{"compound": "W3Cr5", "space_group": "P4/mmm", "method": "DFT (PBEsol)", "near-Fermi-level density of states (DOS, window half-width ≈ 0.2 eV) [states/eV per atom]": 0.616, "isotropic shear modulus μ (Hill approximation) [GPa]": 124.7, "aggregate Young's modulus Y (VRH) [GPa]": 327.9, "elastic stiffness coefficient c11 [GPa]": 510.3, "elastic stiffness coefficient c12 [GPa]": 184.3, "elastic stiffness coefficient c13 [GPa]": 187.0}
{"compound": "Sn2P2Te5", "space_group": "P-3m1", "system": "on the lattice of Ge2P2Te5", "method": "DFT-LDA", "lowest optical-branch frequency at the BZ center (negative for an imaginary mode) [cm-1]": 45.60}
{"compound": "Si5CGe4", "space_group": "No. 119", "system": "at p = 6 GPa", "method": "DFT (PBEsol)", "remark": "without LO-TO splitting", "highest Γ-point phonon frequency [cm-1]": 545}
{"compound": "PdNi2AgSn2", "space_group": "Cmmm", "method": "DFT (PBEsol)", "mean atomic volume [Å³ per atom]": 17}